Q: What does DFT (r2SCAN) give for V10Mo [C2/m]?
A: The DOS(EF) is 1.27 per eV per atom.

Q: What does DFT (r2SCAN) give for Y₂RhIrB₂N₂ [P4̄m2]?
A: The unscreened free-electron (Drude) plasma energy is 3.16 eV, the minimum Drude plasma frequency over polarization directions is 3.04 eV, the lowest plasmon frequency is 12.54 eV, the absorptance averaged over the solar spectrum in the opaque limit is 54 %, the light transmittance τv of a 10 nm layer is 41 % and the width of the energy range where the principal components of Re ε differ in sign is 0.00 eV.

Q: What does DFT (r2SCAN) give for AuInGeS₃ [Cmcm]?
A: The mean Bader effective charge QB of Au is 0.07 e, the mean Bader effective charge QB of In is 1.44 e, the mean Bader effective charge QB of Ge is 0.91 e and the mean Bader effective charge QB of S is -0.81 e.

Task: estimate the DFT (r2SCAN) result for niobium indium boride (Nb₂InB) [P6₃/mmc].
Answer: first-neighbor distance r(Nb–B) 2.24 Å and first-neighbor distance r(Nb–In) 3.05 Å

Task: estimate the r²SCAN+U+rVV10 result for rubidium vanadium chloride (Rb₂V₃Cl₈) [C2/m].
Answer: electron effective mass m* 4.30 m0

Q: What does r²SCAN+U give for manganese titanium oxide (Mn₃TiO₆) [P1]?
A: The effective mass of holes at an angle of 18° to [11̄1] is 2.7 m0, the effective mass of holes at an angle of 6° to [101̄] is 3.5 m0 and the effective mass of holes at an angle of 2° to [111] is 9.8 m0.

Q: What does DFT (r2SCAN) give for the Rh-Pd-Bi compound RhPd₂Bi₄ [C2/m]?
A: The EFG tensor eigenvalue Vzz for Rh is 1.70 ×10²¹ V/m², the EFG asymmetry parameter η at the Rh site is 0.75, the EFG tensor eigenvalue Vzz for Pd is -3.73 ×10²¹ V/m², the EFG asymmetry parameter η at the Pd site is 0.32, the size of the Pd NMR quadrupolar coupling CQ is 59.5 MHz and the highest-frequency Pd NQR line is 17.5 MHz.

Task: estimate the r²SCAN+rVV10 shifted to the HSE06 gap result for C₆H₄Cl₂N₂NiO [P2/c].
Answer: refractive index at 589 nm nearly normal to the bc plane 1.75, RI at 589 nm (8° from the c axis) 2.10 and real part of the refractive index for E ∥ b at 589 nm 2.21

Q: What does DFT (r2SCAN) give for the Ag-Al compound Ag₆Al₅ [P1]?
A: The width of the energy range where the principal components of Re ε differ in sign is 0.00 eV and the average imaginary part of the interband relative permittivity (800–2500 nm) is 69.

Task: estimate the r²SCAN+U result for Fe2P5O15 [Pc].
Answer: E_form -2.27 eV per atom

Task: estimate the r²SCAN+rVV10 result for LaGa2Br5 [C2/c].
Answer: electron effective mass m* 1.90 m0

Task: estimate the DFT (r2SCAN) result for nickel selenide (Ni₅Se₈) [F4̄3m].
Answer: first-neighbor distance r(Ni–Se) 2.29 Å